Relaxed structures from a DFT study of Rh(C2H4)2Cp adsorbed on Rh(211) precovered with 1.7 (Cp) per nm²

They can include metastable forms and reference structures, such as a clean host or a free molecule. Learned potentials proposed many of the starting structures, and made any amorphous part.

A slab (C24H28Rh121), relaxed in rev-vdW-DF2 with the first 60 atoms held:
173
Lattice="13.4753 0 0 -2.6951 13.2031 0 0 0 25" pbc="T T F"
Rh 6.738 0 6
Rh -0.27 1.32 6
Rh 6.199 2.641 6
Rh -0.808 3.961 6
Rh 5.66 5.281 6
Rh -1.347 6.601 6
Rh 5.121 7.922 6
Rh -1.887 9.242 6
Rh 4.582 10.562 6
Rh -2.426 11.883 6
Rh 2.156 0.44 6.778
Rh 8.624 1.76 6.778
Rh 1.617 3.081 6.778
Rh 8.085 4.401 6.778
Rh 1.078 5.721 6.778
Rh 7.546 7.042 6.778
Rh 0.539 8.362 6.778
Rh 7.007 9.682 6.778
Rh 0 11.002 6.778
Rh 6.468 12.323 6.778
Rh 11.05 0.88 7.556
Rh 4.043 2.2 7.556
Rh 10.511 3.521 7.556
Rh 3.504 4.841 7.556
Rh 9.972 6.161 7.556
Rh 2.965 7.482 7.556
Rh 9.433 8.802 7.556
Rh 2.426 10.122 7.556
Rh 8.894 11.443 7.556
Rh 1.887 12.763 7.556
Rh 0 0 8.334
Rh 6.468 1.32 8.334
Rh -0.539 2.641 8.334
Rh 5.929 3.961 8.334
Rh -1.078 5.281 8.334
Rh 5.39 6.601 8.334
Rh -1.617 7.922 8.334
Rh 4.851 9.242 8.334
Rh -2.156 10.562 8.334
Rh 4.312 11.883 8.334
Rh 8.894 0.44 9.112
Rh 1.887 1.76 9.112
Rh 8.355 3.081 9.112
Rh 1.347 4.401 9.112
Rh 7.816 5.721 9.112
Rh 0.808 7.042 9.112
Rh 7.277 8.362 9.112
Rh 0.27 9.682 9.112
Rh 6.738 11.002 9.112
Rh -0.269 12.323 9.112
Rh 4.312 0.88 9.89
Rh 10.78 2.2 9.89
Rh 3.773 3.521 9.89
Rh 10.241 4.841 9.89
Rh 3.234 6.161 9.89
Rh 9.702 7.482 9.89
Rh 2.695 8.802 9.89
Rh 9.163 10.122 9.89
Rh 2.156 11.443 9.89
Rh 8.624 12.763 9.89
Rh 6.723 0.001 10.646
Rh 5.642 5.268 10.648
Rh 4.575 10.569 10.639
Rh 13.195 1.325 10.655
Rh 6.186 2.633 10.653
Rh 12.65 3.96 10.663
Rh 12.11 6.607 10.671
Rh 5.104 7.908 10.656
Rh 11.575 9.237 10.691
Rh 11.028 11.88 10.667
Rh 2.141 0.447 11.399
Rh 8.619 1.745 11.405
Rh 1.609 3.076 11.418
Rh 8.068 4.392 11.396
Rh 1.05 5.713 11.398
Rh 7.522 7.011 11.439
Rh 0.505 8.355 11.399
Rh 6.989 9.672 11.397
Rh -0.038 11.003 11.393
Rh 6.445 12.331 11.417
Rh 11.054 0.883 12.182
Rh 4.04 2.203 12.19
Rh 10.519 3.519 12.205
Rh 3.5 4.843 12.224
Rh 9.965 6.181 12.217
Rh 2.944 7.48 12.178
Rh 9.424 8.77 12.217
Rh 2.416 10.11 12.182
Rh 8.905 11.456 12.193
Rh 1.887 12.776 12.187
Rh 0.008 0.03 13.007
Rh 6.476 1.31 13.022
Rh -0.536 2.647 13.039
Rh 5.896 3.93 12.981
Rh 12.385 5.292 13.037
Rh 4.826 9.259 12.966
Rh 4.295 11.895 12.998
Rh 5.355 6.603 13.054
Rh 11.286 10.599 13.193
Rh 11.819 7.91 13.303
Rh 8.318 3.045 13.638
Rh 1.325 4.428 13.686
Rh 0.811 7.025 13.68
Rh 7.204 8.372 13.703
Rh 0.263 9.69 13.679
Rh 6.697 10.999 13.67
Rh -0.25 12.329 13.661
Rh 1.829 1.743 13.825
Rh 7.713 5.64 13.8
Rh 8.834 0.42 13.87
Rh 10.208 4.812 14.416
Rh 9.037 10.08 14.412
Rh 2.138 11.422 14.403
Rh 8.587 12.745 14.438
Rh 4.277 0.853 14.469
Rh 10.718 2.197 14.474
Rh 3.696 3.509 14.477
Rh 3.196 6.196 14.522
Rh 2.647 8.773 14.549
Rh 9.494 7.47 14.682
Rh 5.218 8.102 15.296
C -1.863 10.633 15.387
C -1.424 8.309 15.477
C -0.75 9.643 15.455
H 5.408 10.814 15.692
H -1.675 11.675 15.681
H 5.974 4.816 15.754
C 6.819 5.505 15.756
C 8.181 5.06 15.905
H -0.869 7.444 15.861
C 10.405 9.985 15.949
C 9.111 0.388 16.042
C 1.978 1.685 15.982
H 8.414 4.019 16.122
C 10.702 8.531 16.051
H 0.033 9.839 16.211
C 4.834 10.052 16.233
C 3.086 0.743 16.271
H 0.948 1.441 16.267
C 9.711 1.714 16.317
C 2.527 3.029 16.259
C 6.693 6.874 16.293
H 3.763 10.286 16.286
C 7.51 12.62 16.287
H 8.088 0.165 16.368
C 8.988 6.188 16.397
C 11.427 0.134 16.534
H 1.889 3.865 16.54
C 2.613 6.592 16.511
C 8.104 7.318 16.502
C 2.163 7.992 16.482
C 4.269 1.494 16.581
C 11.119 1.562 16.552
C 3.922 2.915 16.581
H 1.077 8.111 16.562
H 7.326 11.591 16.596
H 0.223 12.911 16.573
H 9.117 2.533 16.715
H 1.809 5.859 16.67
H 9.877 10.483 16.779
H 11.767 2.31 17.011
H 9.878 6.038 17.014
H 10.507 8.064 17.025
H 9.635 12.917 16.98
H 5.162 1.096 17.064
H 4.512 3.672 17.1
H 3.496 6.375 17.132
H 8.328 8.182 17.127
H 6.121 6.886 17.242
H 2.688 8.68 17.159
C 5.453 9.211 17.16
H 6.514 9.334 17.388
H 4.868 8.714 17.94

A slab (C15H15Rh120), relaxed in rev-vdW-DF2 with the first 60 atoms held:
150
Lattice="13.4753 0 0 -2.6951 13.2031 0 0 0 25" pbc="T T F"
Rh 6.738 0 6
Rh -0.27 1.32 6
Rh 6.199 2.641 6
Rh -0.808 3.961 6
Rh 5.66 5.281 6
Rh -1.347 6.601 6
Rh 5.121 7.922 6
Rh -1.887 9.242 6
Rh 4.582 10.562 6
Rh -2.426 11.883 6
Rh 2.156 0.44 6.778
Rh 8.624 1.76 6.778
Rh 1.617 3.081 6.778
Rh 8.085 4.401 6.778
Rh 1.078 5.721 6.778
Rh 7.546 7.042 6.778
Rh 0.539 8.362 6.778
Rh 7.007 9.682 6.778
Rh 0 11.002 6.778
Rh 6.468 12.323 6.778
Rh 11.05 0.88 7.556
Rh 4.043 2.2 7.556
Rh 10.511 3.521 7.556
Rh 3.504 4.841 7.556
Rh 9.972 6.161 7.556
Rh 2.965 7.482 7.556
Rh 9.433 8.802 7.556
Rh 2.426 10.122 7.556
Rh 8.894 11.443 7.556
Rh 1.887 12.763 7.556
Rh 0 0 8.334
Rh 6.468 1.32 8.334
Rh -0.539 2.641 8.334
Rh 5.929 3.961 8.334
Rh -1.078 5.281 8.334
Rh 5.39 6.601 8.334
Rh -1.617 7.922 8.334
Rh 4.851 9.242 8.334
Rh -2.156 10.562 8.334
Rh 4.312 11.883 8.334
Rh 8.894 0.44 9.112
Rh 1.887 1.76 9.112
Rh 8.355 3.081 9.112
Rh 1.347 4.401 9.112
Rh 7.816 5.721 9.112
Rh 0.808 7.042 9.112
Rh 7.277 8.362 9.112
Rh 0.27 9.682 9.112
Rh 6.738 11.002 9.112
Rh -0.269 12.323 9.112
Rh 4.312 0.88 9.89
Rh 10.78 2.2 9.89
Rh 3.773 3.521 9.89
Rh 10.241 4.841 9.89
Rh 3.234 6.161 9.89
Rh 9.702 7.482 9.89
Rh 2.695 8.802 9.89
Rh 9.163 10.122 9.89
Rh 2.156 11.443 9.89
Rh 8.624 12.763 9.89
Rh 6.18 2.637 10.647
Rh 5.654 5.282 10.639
Rh 13.182 1.317 10.674
Rh 12.647 3.958 10.688
Rh 12.107 6.601 10.674
Rh 5.104 7.924 10.659
Rh 11.573 9.239 10.659
Rh 4.572 10.56 10.66
Rh 11.035 11.876 10.662
Rh 4.026 13.195 10.662
Rh 2.134 0.427 11.385
Rh 8.6 1.741 11.4
Rh 1.575 3.073 11.397
Rh 8.057 4.397 11.395
Rh 1.035 5.722 11.403
Rh 7.516 7.046 11.396
Rh 0.508 8.365 11.414
Rh 6.992 9.693 11.41
Rh -0.015 10.983 11.41
Rh 6.458 12.309 11.414
Rh 11.066 0.864 12.206
Rh 4.035 2.193 12.166
Rh 10.514 3.514 12.169
Rh 3.484 4.85 12.162
Rh 9.978 6.169 12.181
Rh 2.958 7.501 12.189
Rh 9.431 8.822 12.195
Rh 2.425 10.122 12.185
Rh 8.897 11.442 12.192
Rh 1.889 12.738 12.192
Rh 6.449 1.314 13.023
Rh 5.905 3.968 13.019
Rh 5.367 6.604 13.017
Rh 11.85 7.939 13.037
Rh 4.856 9.249 13.029
Rh -2.151 10.569 13.042
Rh 4.307 11.868 13.025
Rh -2.688 13.195 13.024
Rh 12.373 5.297 13.24
Rh 12.93 2.605 13.252
Rh 8.832 0.443 13.684
Rh 1.907 1.74 13.685
Rh 8.268 3.075 13.685
Rh 1.338 4.39 13.723
Rh 7.755 5.716 13.693
Rh 0.821 7.042 13.673
Rh 7.249 8.325 13.675
Rh -0.289 12.342 13.679
Rh 0.221 9.679 13.833
Rh 6.672 10.989 13.826
Rh 4.27 0.897 14.405
Rh 10.614 2.21 14.419
Rh 3.751 3.514 14.404
Rh 10.087 4.801 14.421
Rh 3.218 6.125 14.403
Rh 9.622 7.45 14.404
Rh 2.654 8.78 14.469
Rh 9.092 10.079 14.47
Rh 2.094 11.456 14.472
Rh 8.548 12.75 14.464
C -0.375 2.844 15.477
C 0.276 4.182 15.484
C -0.846 5.16 15.47
H 0.192 1.971 15.82
H -0.672 6.188 15.807
C 11.717 3.014 15.979
C 11.422 4.468 15.978
C 0.375 9.697 15.998
C 6.811 11.017 15.989
H 1.086 4.346 16.22
C 1.454 8.72 16.276
H -0.661 9.479 16.281
C 7.875 10.027 16.272
H 5.771 10.811 16.267
C 0.968 11.024 16.279
C 7.418 12.338 16.268
H 9.517 0.001 16.56
H 1.252 7.69 16.576
H 7.655 8.998 16.56
C 2.665 9.431 16.572
C 9.093 10.723 16.573
C 2.363 10.861 16.573
H 0.365 11.885 16.568
C 8.811 12.158 16.567
H 11.366 2.392 16.818
H 10.857 4.911 16.812
H 3.547 9.003 17.049
H 9.458 12.892 17.05
H 9.967 10.288 17.06
H 2.999 11.608 17.052
